Simulation summary

Crystal, Symmetry, Case, Theory, Result
Mg4RhAg, P4/mmm, at 3 GPa, MS-B86bl, calculated band gap 0.00 eV
TiVGe, P4/nmm, -, PBEsol, "Drude plasma energy (mean over directions) 3.823 eV; Drude plasma energy (in the basal plane) 4.216 eV; Drude plasma energy (along c) 2.879 eV; resistivity times mean free path, ρλ (mean over directions) 13.44 10⁻¹⁶ Ω m²; resistivity times mean free path, ρλ (in the basal plane) 11.59 10⁻¹⁶ Ω m²; resistivity times mean free path, ρλ (along c) 19.75 10⁻¹⁶ Ω m²"